Calculated properties

| compound | symmetry | functional | electronic density of states at the Fermi level N(E_F) [per eV per atom] |
|---|---|---|---|
| Am6HfO12 | R-3 | r2SCAN | 0.55 |
| BaMnSe3 | P21/m | r²SCAN+rVV10 | 0.30 |
| Y10B2Br15 | P-1 | r²SCAN+rVV10 | 0.31 |
| SrCo5As3 | Cmcm | r2SCAN | 0.43 |
| ThMo2Si2C | P4/mmm | r2SCAN | 0.41 |
| Ta5As4 | I4/m | r2SCAN | 0.29 |
| MgRu2Ga2 | P4/mbm | r2SCAN | 0.36 |
| CaPd3In5 | Cmcm | r2SCAN | 0.35 |